[rev-vdW-DF2] BaCu2GeS4 (space group P3121), neutral S vacancy (site 2 of 2), 24-atom cell, from the pure elements (remark: doubtful: it includes the strain energy of another functional's geometry): defect formation energy = 2.00 eV
[r2SCAN] Ba5Ga5Si (space group P-6m2), neutral Si_i center, 33-atom simulation cell, with respect to the elemental phases: defect formation energy = 0.33 eV